Crystal  Symmetry  Functional  Result
hexagonal BaHgSn  #194  r2SCAN meta-GGA  ε″ (interband, 0.5 eV) 8.0; ε″ (interband, 0.75 eV) 14; ε″ (interband, 1 eV) 27; ε″ (interband, 1.25 eV) 31; ε″ (interband, 1.5 eV) 31; ε″ (interband, 2 eV) 14
orthorhombic BaLaCuSi3  #69  r2SCAN meta-GGA  ε″ (interband, 3 eV) 16; ε″ (interband, 5 eV) 8.7